Calculated properties

crystal  space group  case  method  E$_{vac}$ − E$_{CBM}$ [eV]
AgGaSeTe  Cc, No. 9  (010)-oriented surface, 12.9 Å thick film  HSE06@PBE  3.95